formula	symmetry	case	method	volumetric change [%]
GeSn2C3	P3m1	at 2 GPa	rev-vdW-DF2	-2.605
InGaN2	P63mc	at 4 GPa	DFT (PBEsol)	-2.502